First-principles data

ωB97M-V/C-PCM//B3LYP-D4 gives the aqueous cleavage of the Si-As bond of SiH2(OH)-AsH2 (a cluster model of arsenic-doped silicon) by acid hydrolysis with H3O⁺ (3 further explicit waters, etchant at 1 mol/L, associative path) (remark: this method missed its lab check; the vibrations don't confirm a saddle; probably too high, as the hydronium must stay beside the bond) a Gibbs energy of the third transition state relative to the separated reactants (Si-As breaks and H transfer, 25 °C) of 60.2 kJ/mol.

LC-ωPBE-D3(BJ)/SMD//B3LYP-D4 gives acid-mediated (H3O⁺) hydrolytic rupture of the Ge–O bond in the oxidized-SiGe model compound Ge(OH)3-OSiH3 in water (4 further explicit waters, etchant at 1 mol/L, associative path) (remark: this method missed its lab check; in ωB97M-V/SMD it lies below a neighboring minimum, so is no barrier from that side; probably too high, as the hydronium must stay beside the bond) a Gibbs energy of the third transition state relative to the separated reactants (H transfer, 25 °C) of 53.2 kJ/mol and a Gibbs energy of the fourth transition state relative to the separated reactants (Ge-O breaks, 25 °C) of 57.9 kJ/mol.

PBE0-D3(BJ)/SMD//B3LYP-D4 gives the aqueous cleavage of the Si-Si bond of Si(OH)-Si at a corner of a ten-atom cage cut from silicon and capped with H, as on a (111) face (a cluster model of silicon) by water (helped by H3PO4) (3 further explicit waters, etchant at 1 mol/L, associative path) (remark: this method missed its lab check; in ωB97M-V/SMD it lies below a neighboring minimum, so is no barrier from that side) a Gibbs energy of the third transition state relative to the separated reactants (2 H transfers, 25 °C) of 92.4 kJ/mol.

PBE0-D3(BJ)/SMD//B3LYP-D4 gives HF-mediated In–As bond scission in the InAs model cluster In(OH)2(H2O)-AsH2 in water (no further explicit waters, etchant at 1 mol/L, a path on which the metal first binds the new group) (remark: this method missed its lab check; in ωB97M-V/SMD it lies below a neighboring minimum, so is no barrier from that side; includes the metal's uptake of water; the metal may hold too few waters) a Gibbs energy of the third transition state relative to the separated reactants (In-As breaks, 25 °C) of 30.5 kJ/mol.

ωB97M-V/SMD//B3LYP-D4 gives HF attack with H3O⁺ on the Ge-Ge bond of GeH(GeH3)(OH)-GeH3 in aqueous solution (germanium cluster model) (3 further explicit waters, etchant at 1 mol/L, its parts already together, associative path) (remark: this method missed its lab check; in ωB97M-V/SMD it lies below a neighboring minimum, so is no barrier from that side) a Gibbs energy of the third transition state relative to the separated reactants (H transfer, 25 °C) of 137.4 kJ/mol.

ωB97M-V/C-PCM//B3LYP-D4 gives the aqueous HO2⁻ etch step that breaks the Si-N bond of the SiCN model cluster Si(CH3)(NH2)2-NHSiH3 but not the etchant's O-O bond (3 further explicit waters, etchant at 1 mol/L, associative path) (remark: this method missed its lab check; in ωB97M-V/SMD it lies below a neighboring minimum, so is no barrier from that side) a Gibbs energy of the third transition state relative to the separated reactants (Si-N breaks, 25 °C) of 65.7 kJ/mol.

r2SCAN-D4/SMD//B3LYP-D4 gives the wet-etch step in which HF2⁻ breaks the Ge-Ge bond of Ge(OH)-Ge at a corner of a ten-atom germanium cluster terminated by H (cluster model of the (111) Ge face), in aqueous solution (3 further explicit waters, etchant at 1 mol/L, associative path) (remark: this method missed its lab check; in ωB97M-V/SMD it lies below a neighboring minimum, so is no barrier from that side) a Gibbs energy of the third transition state relative to the separated reactants (2 H transfers, 25 °C) of 112.5 kJ/mol and a Gibbs energy of the fourth transition state relative to the separated reactants (H transfer, 25 °C) of 110.4 kJ/mol.

DLPNO-CCSD(T)/CBS//B3LYP-D4 plus ωB97M-V/SMD solvation predicts that the Si–Si bond-breaking reaction of NH4⁺/F⁻ with SiH(OH)2-SiH3, a cluster model for silicon, in water (3 further explicit waters, etchant at 1 mol/L, its parts already together, associative path) (remark: this method missed its lab check; in ωB97M-V/SMD it lies below a neighboring minimum, so is no barrier from that side) has a Gibbs energy of the third transition state relative to the separated reactants (H transfer, 25 °C) of 32.1 kJ/mol.

PBE0-D3(BJ)/SMD//B3LYP-D4 gives the aqueous cleavage of the Si-N bond of SiF3-NHSiH3 (a cluster model of silicon nitride) by OH⁻ (2 further explicit waters, etchant at 1 mol/L, associative path) (remark: this method missed its lab check; in ωB97M-V/SMD it lies below a neighboring minimum, so is no barrier from that side) a Gibbs energy of the third transition state relative to the separated reactants (Si-N breaks and H transfer, 25 °C) of -29.6 kJ/mol.

ωB97M-V/C-PCM//B3LYP-D4 predicts that H3PO4-promoted Si–O bond cleavage by water in the gallium silicate cluster SiF3-OGa(OH)2(H2O) in aqueous solution (3 further explicit waters, etchant at 1 mol/L, associative path) (remark: this method missed its lab check; the vibrations don't confirm a saddle; includes the metal's uptake of water; the metal may hold too few waters; forms with a further bridge, which can be much lower, were left out) has a Gibbs energy of the third transition state relative to the separated reactants (Si-O breaks and H transfer, 25 °C) of 11.8 kJ/mol.

PBE0-D3(BJ)/SMD//B3LYP-D4 gives splitting of Si(CH3)(OH)2–OSiH3 (a cluster mimicking low-k organosilica) at the Si–O bond by HF under aqueous conditions (2 further explicit waters, etchant at 1 mol/L, associative path) (remark: this method missed its lab check; in ωB97M-V/SMD it lies below a neighboring minimum, so is no barrier from that side) a Gibbs energy of the third transition state relative to the separated reactants (Si-O breaks, 25 °C) of 50.3 kJ/mol.

PBE0-D3(BJ)/SMD//B3LYP-D4 predicts that the aqueous cleavage of the Ge-Ge bond of Ge(OGeH3)3-GeH3 (a cluster model of germanium under its native oxide) by F⁻ (3 further explicit waters, etchant at 1 mol/L, associative path) (remark: this method missed its lab check; the vibrations don't confirm a saddle) has a Gibbs energy of the third transition state relative to the separated reactants (Ge-O forms, 25 °C) of 138.5 kJ/mol.